{"formula": "InAlTe3", "sg": "Cc", "xc": "r²SCAN+rVV10", "mean atomic volume [Å³/atom]": 34.0}
{"formula": "DyVO3", "sg": "Pnma", "xc": "r²SCAN+U", "K0 [GPa]": 202}
{"formula": "La2GeSi2", "sg": "Cmcm", "xc": "r²SCAN", "width of the spectral range with hyperbolic behavior [eV]": 0.00, "chroma √(a*² + b*²)": 9, "CIE 1976 lightness (L*)": 74, "a* value": 4, "CIELAB yellow-blue coordinate b*": 8, "minimum ħω_p over polarizations [eV]": 2.11}
{"formula": "Ba2Sn3O8", "sg": "P2_1/m, #11", "xc": "r²SCAN0", "static dielectric constant ε0": 9.9}
{"formula": "TbMoO4F", "sg": "P2_1/c, #14", "xc": "Boltzmann equation in r²SCAN", "coherence fraction κC/(κP + κC) at 300 K from r2SCAN BTE calculations [%]": 14.24, "anisotropy factor κ_lat(max)/κ_lat(min) at T = 300 K from the BTE with the r2SCAN meta-GGA": 1.37, "r2SCAN BTE phonon thermal conductivity κph in the direction of poorest heat conduction at 300 K [W/mK]": 2.10, "mean ratio of phonon line width to phonon frequency at 300 K (DFT-BTE, r2SCAN) [%]": 2.99, "r2SCAN direction-averaged lattice thermal conductivity κL at 300 K [W/mK]": 2.48}
{"formula": "ScZr4Te8", "sg": "C2/m, #12", "xc": "r²SCAN", "transport spin polarisation Pt (negative for minority spin) [%]": 0.00, "min. plasma freq. over all directions [eV]": 1.20, "maximum plasma frequency over all directions [eV]": 2.85, "product of bulk resistivity and electron mean free path [10⁻¹⁶ Ω m²]": 36.5, "resistivity–mean free path product along the most favorable axis [10⁻¹⁶ Ω m²]": 24.8, "resistivity times electron mean free path along the axis where the product is largest [10⁻¹⁶ Ω m²]": 109.4}
{"formula": "Fe8Co2Ge", "sg": "C2/m, #12", "xc": "r²SCAN", "shear modulus [GPa]": 76, "elastic modulus [GPa]": 198}
{"formula": "(110) chalcopyrite-type zinc silicon phosphide surface", "xc": "r²SCAN", "surface energy σ [J/m²]": 0.97}
{"formula": "Lu2Se2S", "sg": "Immm, #71", "xc": "HSE06+D3", "calculated smallest direct gap [eV]": 2.12, "density [g cm⁻³]": 7.24, "energy relative to the most stable decomposition products [meV per atom]": 39}
{"formula": "(0001) OsAl3 surface", "sg": "P6_3/mmc, #194", "xc": "r²SCAN", "surface energy σ [J/m²]": 1.48}
{"formula": "Mg3Se2S", "sg": "Cc, #9", "xc": "r²SCAN+rVV10", "largest principal value of the r2SCAN BTE lattice thermal conductivity tensor at 300 K [W/mK]": 13.41}
{"formula": "Mn3Pd7", "sg": "C2/m", "xc": "r²SCAN, with independent particles", "extinction coefficient k of the film at 365 nm": 3.04, "film RI at 365 nm": 2.13}
{"formula": "CsBa2Bi2O7", "sg": "I4mm, #107", "xc": "r²SCAN, from the Fermi surface", "mean plasma energy ħω_p [eV]": 2.40}
{"formula": "spinel CuCrTiS4", "sg": "Imma, #74", "xc": "r²SCAN", "total magnetic moment per atom [μ_B/atom]": 0.00}
{"formula": "Sr2MgReO6", "sg": "C2/m, #12", "xc": "r²SCAN", "maximum local magnetic moment [μ_B]": 0.47, "spontaneous magnetization [T]": 0.10, "abs(P(EF)) [%]": 100, "energy change from FM to the most stable non-FM ordering [meV per magnetic atom]": 25}
{"formula": "Sr8Sc4Ga4O19", "sg": "Cm, #8", "xc": "r²SCAN", "density [g cm⁻³]": 4.81, "cohesive energy [eV per atom]": 5.76}
{"formula": "Hf4ZrC4", "sg": "I4/m, #87", "xc": "r²SCAN", "E_form [eV per atom]": -0.99}
{"formula": "Na2VO3", "sg": "C2/c, #15", "xc": "r²SCAN", "density [g cm⁻³]": 3.74, "energy relative to the most stable decomposition products [meV per atom]": 72, "cohesive energy [eV per atom]": 4.85}
{"formula": "Ca2Pd3Au", "sg": "R-3m, #166", "xc": "r²SCAN", "transport spin polarisation Pt (negative for minority spin) [%]": 0.00, "min. plasma freq. over all directions [eV]": 3.90, "maximum plasma frequency over all directions [eV]": 4.89, "product of bulk resistivity and electron mean free path [10⁻¹⁶ Ω m²]": 17.2, "resistivity–mean free path product along the most favorable axis [10⁻¹⁶ Ω m²]": 13.7, "resistivity times electron mean free path along the axis where the product is largest [10⁻¹⁶ Ω m²]": 19.7}
{"formula": "TlScS2", "sg": "P6_3/mmc, #194", "xc": "r²SCAN+rVV10", "density [g cm⁻³]": 5.71, "energy relative to the most stable decomposition products [meV per atom]": -30, "cohesive energy [eV per atom]": 4.79}
{"formula": "LiSc4Se5S", "sg": "C2/m", "case": "(101) surface", "xc": "r²SCAN", "surface energy σ [J/m²]": 0.50}
{"formula": "MgTi3N4", "sg": "Pm-3m", "case": "spin-orbit: if heavy", "xc": "r²SCAN", "r2SCAN square-wire resistivity ρ (w = 8 nm, T = 300 K, any SOC correction included) [uOhm cm]": 27.7}
{"formula": "Mg3ZnTe4", "sg": "P-43m, #215", "case": "temperature: 300, grain: 20", "xc": "Boltzmann equation in PET-MAD, on a structure that the potential relaxed and DFT didn't", "mean LTC in 20 nm grains at 300 K from Boltzmann transport calculations using a machine-learned force field [W/mK]": 2.34}
{"formula": "InSe2", "sg": "C2/m", "xc": "HSE06+D3", "calculated smallest direct gap [eV]": 1.09, "calculated Eg^SOC [eV]": 0.91, "density [g cm⁻³]": 6.07, "energy relative to the most stable decomposition products [meV per atom]": 40}